First-principles data

gaseous RuBr3 (name: ruthenium tribromide) was studied in CCSD(T)//ωB97X-D3(BJ) (remark: not checked against measurements; a ground state's spin is unsure), where its ionization energy (adiabatic) equals 9.10 eV.

Within r2SCAN-D4//ωB97X-D3(BJ), gaseous Re(OH)2 (name: dihydroxorhenium) (remark: not checked against measurements; a ground state's spin is unsure) is found to have an ionization energy (adiabatic) of 7.37 eV and a vertical electron affinity of 0.45 eV.